With DFT-r2SCAN, we obtain for La₄PtZn (Pmn2₁, orthorhombic) an electrical resistivity at 300 K of 215 μΩ cm. Calculations on YThP₂ (P4/mmm, tetragonal) with DFT-r2SCAN yield an electrical resistivity at 300 K of 14 μΩ cm. With DFT-PBEsol, we obtain for LaIrP (I41md) an electrical resistivity at 300 K of 115 μΩ cm. With DFT-r2SCAN, we obtain for LaThBeSi₃ (Imm2, orthorhombic) an electrical resistivity at 300 K of 18 μΩ cm. Calculations on ZrTaWTc3 (P3m1) with DFT-r2SCAN yield an electrical resistivity at 300 K of 5 μΩ cm. With DFT-r2SCAN, we obtain for LaRh₂Si₂ (I4/mmm, tetragonal) an electrical resistivity at 300 K of 24 μΩ cm. With DFT-r2SCAN, we obtain for Zr₂TcIr (Fm3̄m, cubic) an electrical resistivity at 300 K of 8 μΩ cm. With DFT-PBEsol, we obtain for CaYCdTl (F-43m) an electrical resistivity at 300 K of 18 μΩ cm. Calculations on LuRu₂P₂ (I4/mmm, tetragonal) with DFT-r2SCAN yield an electrical resistivity at 300 K of 19 μΩ cm. With DFT-r2SCAN, we obtain for SrPd2P2 (I4/mmm) an electrical resistivity at 300 K of 24 μΩ cm. With DFT-r2SCAN, we obtain for TiTcSi₄ (P4/mmm, tetragonal) an electrical resistivity at 300 K of 24 μΩ cm. Calculations on Zr₇Zn (Fmm2, orthorhombic) with DFT-PBEsol yield an electrical resistivity at 300 K of 147 μΩ cm.